## RbMoSeO6 [P312], +2% strain applied along the [11-20] axis
r²SCAN results
volume: 15.9 Å³ per atom

## Be5Co [F-43m]
HSE results
volume: 7.9 Å³ per atom

## SnPbGe2 [P-4m2]
LDA results
volume: 29.1 Å³ per atom

## TlBiTe2 [R3m]
LDA results
volume: 33.6 Å³ per atom

## In3AlN3Sb [P3m1]
rMS-RPBEl results
volume: 18.7 Å³ per atom

## Sn3C6Si [R3m]
PET-OMat-S (machine-learned potential) results
volume: 13.3 Å³ per atom

## YTiS [P4/nmm]
MACE-MPA-0 (machine-learned potential) results
volume: 20.7 Å³ per atom

## W5TaN6 [P3m1]
r²SCAN results
volume: 11.9 Å³ per atom